When Hf5Ge3 in I4/mcm is calculated with r2SCAN, the shear modulus is 81 GPa and the Young's modulus is 204 GPa. We ran RPBE on the (0001) facet of niobium indium carbide MAX phase (slab: large) and found that its RPBE-calculated hydrogen adsorption energy ΔE_H* is -1.02 eV. We ran r2SCANh on Al3Ga12YP16 in I-43m, cubic and found that its net magnetic moment μ is 0.0 Bohr magnetons per atom. When the (0001) facet of TaHgTe2 in R-3m, rhombohedral is calculated with r2SCAN+rVV10, the work function φ is 4.7 eV. We ran r2SCAN on the (110) facet of Zn9Ir2Nd in I41/amd, tetragonal and found that its work function φ is 3.8 eV. We ran r2SCAN+rVV10 on Zn5Se4S in R3m, rhombohedral and found that its E_b (hydrogenic donor) is 24.4 meV, its effective Bohr radius of a hydrogenic donor is 32.1 angstrom and its effective static dielectric constant seen by a point charge is 9.2. When Zr2HfN2 in P-3m1, trigonal is calculated with r2SCAN+rVV10, the compression modulus is 201 GPa. We ran G0W0 from r2SCAN on Na5P3O10·6H2O in P-1, triclinic and found that its calculated G0W0+SOC direct band gap is 8.50 eV and its calculated energy of the minimum direct gap above E_g in G₀W₀ with SO coupling is 0.00 eV. When Ti4N in Cmmm, orthorhombic is calculated with r2SCAN, the mass per unit volume is 4.68 g/cm³, the energy relative to competing phases is 32 meV per atom, the cohesion energy is 5.54 eV per atom and the density of states at the Fermi energy is 0.51 per eV per atom. We ran an optimally tuned hybrid (PBE-based, with a spin-orbit correction) on stannite-type ZnCu2SiTe4 and found that its calculated direct–fundamental bandgap difference (optimally tuned hybrid functional) is 0.13 eV. When InSb2Se3 in P-3m1 is calculated with HSE06, the calculated VBM–CBM gap is 0.2 eV. When the (100) facet of zirconium diselenide in Fd-3m, cubic is calculated with r2SCAN (remark: on (100), nearest to Se and Zr), the energy barrier for H2 dissociation from the molecularly adsorbed state (r²SCAN) is 1.10 eV, the r2SCAN activation energy for H2 dissociation from the gas phase is 0.922 eV, the final-state energy for H2 dissociation onto adjacent sites (r2SCAN) is 0.87 eV and the r2SCAN transition-state energy for H2 dissociation is 0.92 eV. When the (110) facet of PbSr3Cl8 in I4/mmm, tetragonal is calculated with r2SCAN, the surface energy per unit area is 0.3 J/m². When TiNbTc2 in Fm-3m is calculated with r2SCAN, the V/N is 15 Å3/atom. We ran r2SCAN+rVV10 on the (01-15) surface of GaAlSb2 in R3m (remark: may be polar) and found that its surface energy per unit area is 0.9 J/m². We ran r2SCAN, for its lowest face on Ni2ZrGdAs2 in P63/mmc, hexagonal and found that its surface energy is 1.45 J/m² and its work function is 3.88 eV.